Simulation summary

According to HSE06 hybrid DFT, Ga substituting for Al in MnAlSi (space group P4/nmm) (1 in 8) (remark: doubtful) has a substitution energy of 0.24 eV.
At the r2SCAN meta-GGA level, Sn$_{In}$ in InGa$_3$Al$_2$As$_6$ (space group P1, no. 1) (1-in-4 replacement) (remark: doubtful) shows a substitution energy of 1.23 eV.
At the DFT-LDA level, Ir$_{W}$ in hP12-tungsten diboride (1-in-16 replacement) (remark: doubtful: it includes the strain energy of another functional's geometry) shows a substitution energy of 1.81 eV.
At the GGA-PBEsol level, In substituting for Si in Hf2GeSiO8 (space group Cmm2) (1 in 4) shows a substitution energy of 4.76 eV.